Calculated properties

gaseous PtF6 (name: platinum hexafluoride) was studied in G0W0@ωB97X-D3(BJ)//ωB97X-D3(BJ) (remark: not checked against measurements), where its ionization energy of occupied level 13, counted from the highest, degenerate levels grouped equals 19.6 eV, its ionization energy of occupied level 14, counted from the highest, degenerate levels grouped equals 20.0 eV, its ionization energy of occupied level 15, counted from the highest, degenerate levels grouped equals 20.3 eV, its ionization energy of occupied level 16, counted from the highest, degenerate levels grouped equals 20.6 eV, its ionization energy of occupied level 17, counted from the highest, degenerate levels grouped equals 20.9 eV and its ionization energy of occupied level 18, counted from the highest, degenerate levels grouped equals 37.3 eV.
gaseous SiPhCl2 (name: dichloro(phenyl)silicon) was studied in G0W0@ωB97X-D3(BJ)//ωB97X-D3(BJ) (remark: not checked against measurements), where its ionization energy of occupied level 13, counted from the highest, degenerate levels grouped equals 14.3 eV, its ionization energy of occupied level 14, counted from the highest, degenerate levels grouped equals 14.9 eV, its ionization energy of occupied level 15, counted from the highest, degenerate levels grouped equals 15.5 eV, its ionization energy of occupied level 16, counted from the highest, degenerate levels grouped equals 15.7 eV, its ionization energy of occupied level 17, counted from the highest, degenerate levels grouped equals 16.6 eV and its ionization energy of occupied level 18, counted from the highest, degenerate levels grouped equals 16.9 eV.
Within G0W0@ωB97X-D3(BJ)//ωB97X-D3(BJ), gaseous Re(OH)2 (name: dihydroxorhenium) (remark: not checked against measurements; a ground state's spin is unsure) is found to have an ionization energy of occupied level 13, counted from the highest, degenerate levels grouped of 31.2 eV.
Within G0W0@ωB97X-D3(BJ)//ωB97X-D3(BJ), gaseous BCl3(PMe3) (name: trichloro(trimethylphosphine)boron) is found to have an ionization energy of occupied level 13, counted from the highest, degenerate levels grouped of 19.5 eV.
Within G0W0@ωB97X-D3(BJ)//ωB97X-D3(BJ), gaseous Cu(hfac)(vtms) (name: (hexafluoroacetylacetonato)(vinyltrimethylsilane)copper) (remark: not checked against measurements) is found to have an ionization energy of occupied level 13, counted from the highest, degenerate levels grouped of 13.9 eV, an ionization energy of occupied level 14, counted from the highest, degenerate levels grouped of 14.1 eV, an ionization energy of occupied level 15, counted from the highest, degenerate levels grouped of 14.4 eV, an ionization energy of occupied level 16, counted from the highest, degenerate levels grouped of 14.6 eV, an ionization energy of occupied level 17, counted from the highest, degenerate levels grouped of 15.0 eV and an ionization energy of occupied level 18, counted from the highest, degenerate levels grouped of 15.0 eV.
Within G0W0@ωB97X-D3(BJ)//ωB97X-D3(BJ), gaseous LaH(OEt)2 (name: diethoxohydridolanthanum) (remark: not checked against measurements) is found to have an ionization energy of occupied level 13, counted from the highest, degenerate levels grouped of 25.3 eV and an ionization energy of occupied level 14, counted from the highest, degenerate levels grouped of 29.7 eV.
Within G0W0@ωB97X-D3(BJ)//ωB97X-D3(BJ), gaseous Rh(acac)(C2H4) (name: (acetylacetonato)(ethylene)rhodium) (remark: not checked against measurements) is found to have an ionization energy of occupied level 13, counted from the highest, degenerate levels grouped of 13.9 eV, an ionization energy of occupied level 14, counted from the highest, degenerate levels grouped of 14.3 eV, an ionization energy of occupied level 15, counted from the highest, degenerate levels grouped of 14.4 eV, an ionization energy of occupied level 16, counted from the highest, degenerate levels grouped of 14.5 eV, an ionization energy of occupied level 17, counted from the highest, degenerate levels grouped of 15.1 eV and an ionization energy of occupied level 18, counted from the highest, degenerate levels grouped of 15.6 eV.
Within G0W0@ωB97X-D3(BJ)//ωB97X-D3(BJ), gaseous Ge(dmamp)2 (name: bis(1-dimethylamino-2-methyl-2-propoxo)germanium) is found to have an ionization energy of occupied level 13, counted from the highest, degenerate levels grouped of 13.5 eV, an ionization energy of occupied level 14, counted from the highest, degenerate levels grouped of 13.8 eV, an ionization energy of occupied level 15, counted from the highest, degenerate levels grouped of 14.2 eV, an ionization energy of occupied level 16, counted from the highest, degenerate levels grouped of 14.6 eV, an ionization energy of occupied level 17, counted from the highest, degenerate levels grouped of 15.0 eV and an ionization energy of occupied level 18, counted from the highest, degenerate levels grouped of 16.0 eV.
gaseous MoF2Cl2 (name: dichlorodifluoromolybdenum) was studied in G0W0@ωB97X-D3(BJ)//ωB97X-D3(BJ) (remark: not checked against measurements), where its ionization energy of occupied level 13, counted from the highest, degenerate levels grouped equals 15.8 eV, its ionization energy of occupied level 14, counted from the highest, degenerate levels grouped equals 16.2 eV, its ionization energy of occupied level 15, counted from the highest, degenerate levels grouped equals 16.6 eV, its ionization energy of occupied level 16, counted from the highest, degenerate levels grouped equals 16.9 eV, its ionization energy of occupied level 17, counted from the highest, degenerate levels grouped equals 25.3 eV and its ionization energy of occupied level 18, counted from the highest, degenerate levels grouped equals 36.4 eV.
Within G0W0@ωB97X-D3(BJ)//ωB97X-D3(BJ), gaseous Ru(CO)3(NH3) (name: amminetricarbonylruthenium) (remark: not checked against measurements) is found to have an ionization energy of occupied level 13, counted from the highest, degenerate levels grouped of 29.6 eV and an ionization energy of occupied level 14, counted from the highest, degenerate levels grouped of 33.8 eV.
gaseous TiCl4(thf) (name: tetrachloro(tetrahydrofuran)titanium) was studied in G0W0@ωB97X-D3(BJ)//ωB97X-D3(BJ) (remark: not checked against measurements), where its ionization energy of occupied level 13, counted from the highest, degenerate levels grouped equals 13.6 eV, its ionization energy of occupied level 14, counted from the highest, degenerate levels grouped equals 14.1 eV, its ionization energy of occupied level 15, counted from the highest, degenerate levels grouped equals 15.2 eV, its ionization energy of occupied level 16, counted from the highest, degenerate levels grouped equals 15.9 eV, its ionization energy of occupied level 17, counted from the highest, degenerate levels grouped equals 16.0 eV and its ionization energy of occupied level 18, counted from the highest, degenerate levels grouped equals 18.0 eV.
Within G0W0@ωB97X-D3(BJ)//ωB97X-D3(BJ), gaseous InMe(OiPr) (name: isopropoxo(methyl)indium) (remark: not checked against measurements) is found to have an ionization energy of occupied level 13, counted from the highest, degenerate levels grouped of 15.7 eV, an ionization energy of occupied level 14, counted from the highest, degenerate levels grouped of 18.7 eV, an ionization energy of occupied level 15, counted from the highest, degenerate levels grouped of 21.7 eV, an ionization energy of occupied level 16, counted from the highest, degenerate levels grouped of 22.2 eV, an ionization energy of occupied level 17, counted from the highest, degenerate levels grouped of 23.6 eV and an ionization energy of occupied level 18, counted from the highest, degenerate levels grouped of 24.2 eV.